DFT results

We ran r²SCAN+rVV10 on C14H13AuClN3 (P-1) and found that its electrons per atom (filled shells, N 2p) is 3.3, its band centre from the valence band top (filled shells, N 2p) is -4.82 eV, its electrons per atom (filled shells, H 1s) is 0.7, its band centre from the valence band top (filled shells, H 1s) is -5.48 eV, its electrons per atom (filled shells, Au 5d) is 9.5 and its band centre from the valence band top (filled shells, Au 5d) is -1.95 eV.

We ran r²SCAN+rVV10 on NHS2O4F2 (P21) and found that its electrons per atom (filled shells, N 2p) is 4.3, its band centre from the valence band top (filled shells, N 2p) is -4.38 eV, its electrons per atom (filled shells, H 1s) is 0.5, its band centre from the valence band top (filled shells, H 1s) is -7.70 eV, its electrons per atom (filled shells, S 3p) is 1.4 and its band centre from the valence band top (filled shells, S 3p) is -6.39 eV.

When Ca2Ni6GeC (R-3m) is calculated with r²SCAN, the electrons per atom (filled shells, Ni 3d) is 8.9, the band centre from the Fermi level (filled shells, Ni 3d) is -2.00 eV, the electrons per atom (filled shells, Ge 4s) is 1.5, the band centre from the Fermi level (filled shells, Ge 4s) is -9.78 eV, the electrons per atom (filled shells, Ge 4p) is 3.6 and the band centre from the Fermi level (filled shells, Ge 4p) is -3.71 eV.

When TmFe2Si2 (I4/mmm) is calculated with r²SCAN, the electrons per atom (filled shells, Tm 5d) is 2.4, the band centre from the Fermi level (filled shells, Tm 5d) is -3.06 eV, the electrons per atom (filled shells, Fe 3d) is 6.8, the band centre from the Fermi level (filled shells, Fe 3d) is -2.82 eV, the electrons per atom (filled shells, Si 3p) is 3.2 and the band centre from the Fermi level (filled shells, Si 3p) is -3.63 eV.

We ran r²SCAN on potassium hexafluoroyttrate (K3YF6) (P21/c) and found that its electrons per atom (filled shells, K 3p) is 6.0, its band centre from the valence band top (filled shells, K 3p) is -9.21 eV, its electrons per atom (filled shells, Y 4d) is 1.0, its band centre from the valence band top (filled shells, Y 4d) is -1.19 eV, its electrons per atom (filled shells, F 2p) is 5.7 and its band centre from the valence band top (filled shells, F 2p) is -0.59 eV.

We ran r²SCAN on Ni8Pd6Cu (P-1) and found that its electrons per atom (filled shells, Ni 3d) is 8.8, its band centre from the Fermi level (filled shells, Ni 3d) is -2.04 eV, its electrons per atom (filled shells, Pd 4d) is 9.3, its band centre from the Fermi level (filled shells, Pd 4d) is -3.24 eV, its electrons per atom (filled shells, Cu 3d) is 9.8 and its band centre from the Fermi level (filled shells, Cu 3d) is -2.50 eV.

When CuMg5Cl12 (C2/m) is calculated with r²SCAN+U+rVV10, the electrons per atom (filled shells, Cu 3d) is 9.3, the band centre from the valence band top (filled shells, Cu 3d) is -3.41 eV, the electrons per atom (filled shells, Cl 3p) is 5.7 and the band centre from the valence band top (filled shells, Cl 3p) is -1.99 eV.

We ran r²SCAN on CoP3 (Im-3) and found that its electrons per atom (filled shells, Co 3d) is 7.9, its band centre from the Fermi level (filled shells, Co 3d) is -3.25 eV, its electrons per atom (filled shells, P 3p) is 3.4 and its band centre from the Fermi level (filled shells, P 3p) is -5.17 eV.

We ran r²SCAN+rVV10 on Ba3YInS6 (R-3c) and found that its electrons per atom (filled shells, S 3p) is 5.1 and its band centre from the valence band top (filled shells, S 3p) is -1.41 eV.

When Pt2AuGa4 (C2/m) is calculated with r²SCAN, the electrons per atom (filled shells, Ga 4p) is 2.0 and the band centre from the Fermi level (filled shells, Ga 4p) is -4.00 eV.

When Eu2CrO3 (Immm) is calculated with r²SCAN+U, the electrons per atom (filled shells, O 2p) is 4.9 and the band centre from the Fermi level (filled shells, O 2p) is -5.09 eV.

We ran r²SCAN on Pt9Sn2Ge (P4/mmm) and found that its electrons per atom (filled shells, Pt 5d) is 9.0, its band centre from the Fermi level (filled shells, Pt 5d) is -3.61 eV, its electrons per atom (filled shells, Sn 5s) is 1.4, its band centre from the Fermi level (filled shells, Sn 5s) is -8.45 eV, its electrons per atom (filled shells, Sn 5p) is 2.5 and its band centre from the Fermi level (filled shells, Sn 5p) is -5.63 eV.